Calculations on Mg4AlSn (P4/mmm) with PET-MAD-S 1.6 (machine-learned potential) yield a bulk modulus of 42 GPa.
Calculations on WTiSiGe3 (Amm2) with PBEsol yield a bulk modulus of 165 GPa.
Calculations on Sn2Si2CGe3 (Pmm2) with LDA yield a bulk modulus of 84 GPa.
Calculations on NbTa2W3 (P2/m) with PBEsol yield a bulk modulus of 259 GPa.
With PET-OMAD-S (machine-learned potential), we obtain for La2In3Sn (Cm) a bulk modulus of 56 GPa.
With r2SCAN, we obtain for Gd3As2Bi (P-3m1) a bulk modulus of 70 GPa.
With PBEsol, we obtain for Pt2AgGa (P4/mmm) a bulk modulus of 191 GPa.
Calculations on Sc3Ir2Cu (P4/mmm) with PBEsol yield a bulk modulus of 144 GPa.
Calculations on CsPbBiCl6 (P312) with LDA (remark: doubtful: it relaxed to a cell whose proportions differ from the given one's by over 8%) yield a bulk modulus of 12 GPa.
With PET-OMat-S (machine-learned potential), we obtain for TiNb5N6 (P-62m) a bulk modulus of 309 GPa.
Calculations on SrPb2Te3 (P-3m1) with rev-vdW-DF2 yield a bulk modulus of 39 GPa.
Calculations on CoBiTe (Pmn21) with SevenNet-0 (machine-learned potential) (remark: doubtful: it relaxed to a cell whose proportions differ from the given one's by over 8%) yield a bulk modulus of 81 GPa.
Calculations on ordered Ta0.25Nb0.75As (C2) with PET-OMat-S (machine-learned potential) yield a bulk modulus of 165 GPa.
With PET-OMAD-S (machine-learned potential), we obtain for W3PN2 (R32) a bulk modulus of 286 GPa.
With PET-OMat-S (machine-learned potential), we obtain for BaScSe2 (R-3m) a bulk modulus of 53 GPa.
With PET-OMat-S (machine-learned potential), we obtain for Mo7Ir (I4/mmm) a bulk modulus of 252 GPa.
Calculations on Sc3SnO (Pm-3m) with LDA yield a bulk modulus of 118 GPa.
Calculations on TaPd2Zn (P4/mmm) with HSE06 yield a bulk modulus of 179 GPa.
With SevenNet-0+D3(BJ) (machine-learned potential), we obtain for In4SeS3 (Pm) a bulk modulus of 37 GPa.
With LDA, we obtain for ordered CuS0.5Te0.5 (P-4m2) a bulk modulus of 89 GPa.
With PBEsol, we obtain for Ti2CuPdGa2 (P-6m2) a bulk modulus of 148 GPa.
With PET-OMat-S (machine-learned potential), we obtain for SrAuSn2Si (I4mm) a bulk modulus of 57 GPa.
With SevenNet-0 (machine-learned potential), we obtain for LaAuAs (P3m1) (remark: doubtful) a bulk modulus of 91 GPa.
Calculations on Ti2AuB2 (Cmmm) with PBEsol yield a bulk modulus of 209 GPa.